Task: estimate the DFT (r2SCAN) result for La-substituted ZrO2 in the tetragonal P42/nmc structure (12.5% of cation sites, filled layer by layer in adjacent planes normal to the polar phase's c axis) with charge-balancing vacancies on 3.12% of the O sublattice (supercell of Zr28La4O62, σij = 0 for all components) (remark: the same calculation in r2SCAN+rVV10 missed its lab check; the tetragonal cell is distorted, and is tetragonal only on average).
Answer: energy relative to the monoclinic phase -33.3 meV per formula unit